First-principles data

Task: estimate the HSE result for a V_Si–H complex near the interface of Si3N4 on Si(001) (3.8 Å from interface 1 on the Si side) (remark: one site in one model; the defect moves or rebonds away from this site; includes a wider rearrangement of the stack; the carrier is trapped on other atoms nearby; the passivant doesn't stay bonded at the defect; not checked against measurements).
Answer: binding energy E_B (reference: H interstitial 8.5 Å into the Si, E_F = (E_C + E_V)/2 in Si, positive means bound) 1.61 eV

Task: estimate the GGA-PBEsol result for a CuInP2S6-type monolayer of CuGaP2Se6 in its polar form (the polar form is taken with its dipole pointing up, doped by two symmetric gates, carriers at 300 K, atoms held fixed, steps are vacuum above minus below, each extrapolated to the plane midway between the outermost atoms) (remark: not checked against measurements).
Answer: potential step at a p-type carrier density of 10×10¹³ cm⁻² 339.3 mV, potential step at a p-type carrier density of 3×10¹³ cm⁻² 346.0 mV, potential step at a p-type carrier density of 1×10¹³ cm⁻² 339.7 mV, potential step at zero carrier density 331.7 mV, electrostatic potential step Δφ at a 2D electron density of 1×10¹³ cm⁻² 323.0 mV and electrostatic potential step Δφ at a 2D electron density of 3×10¹³ cm⁻² 309.1 mV